Q: What does optB88-vdW//r2SCAN+rVV10 give for MoCl5 adsorbed on a full inhibitor layer of acetylacetone (enol) (bound by Hacac + OH* → C5H7O2* + H2O; 3.3 per nm²) on amorphous HfO₂ with 6.7 OH/nm² (1.19 nm² cell) (remark: not checked against measurements; an electron may have moved between the precursor and the surface; one patch of a glass that a learned potential made; the adsorbed precursor is ionized, so this holds only at about one per cell)?
A: The molecular ΔE_ads (negative for binding) is -1.11 eV.

Task: estimate the r2SCAN+rVV10 result for bis(ethylcyclopentadienyl)ruthenium adsorbed on a full inhibitor layer of benzoic acid (bound by PhCOOH → C7H5O2* + ½ H2; 1.9 per nm²), less one molecule per cell, on clean ruthenium (0001) surface (1.57 nm² cell) (remark: not checked against measurements; the inhibitors move aside, over an unknown barrier).
Answer: molecular ΔE_ads (negative for binding) -2.53 eV

Task: estimate the transition-state theory on optB88-vdW//r2SCAN+rVV10 result for the reaction [C2H3O2]* + Mo(PhEt)2 → [C2H3O2]Mo(PhEt)* + PhEt (Mo(PhEt)2 = bis(ethylbenzene)molybdenum) at a full inhibitor layer of acetic acid (bound by AcOH → C2H3O2* + ½ H2; 5.6 per nm²) on bare TiN(100) surface (1.78 nm² cell, gas at 10 Pa) (remark: not checked against measurements; with estimated vibrations).
Answer: common logarithm of k_des in s⁻¹ for the volatile product at 250 °C 12.3

Task: estimate the transition-state theory on r2SCAN+rVV10 result for the reaction C8H20NSi* + H2 → SiMe2(nBu)(NMe2) + H* at a full inhibitor layer of butyl(dimethylamino)dimethylsilane (bound by SiMe2(nBu)(NMe2) → SiC8H20N* + ½ H2; 1.3 per nm²) on clean copper (111) surface (1.48 nm² cell, gas at 10 Pa) (remark: this method missed its lab check on layers' densities and losses).
Answer: base-10 logarithm of the per-site net rate in s⁻¹ at 150 °C, assuming no competing reactions -3.8, base-10 logarithm of the per-site net rate in s⁻¹ at 250 °C, assuming no competing reactions -2.6, base-10 logarithm of the per-site net rate in s⁻¹ at 350 °C, assuming no competing reactions -1.7 and base-10 logarithm of the per-site net rate in s⁻¹ at 450 °C, assuming no competing reactions -1.1